First-principles data

When a (001) film of Sr2SbBr (approx. thickness: 10 Å, orientation: {100} (parent cubic basis), substitution: Bi for outermost Sb) is calculated with HISS, the ionization potential is 4.32 eV. We ran HSE06 on a (11-20) slab of ordered In0.25Al0.75N in R3m, rhombohedral (8.0 Å thick) and found that its ionization potential is 5.83 eV.